DFT results

With r2SCAN, we obtain for Mo bulk self-diffusion (remark: this method missed its lab check) a migration barrier of the Mo self-interstitial of 0.04 eV.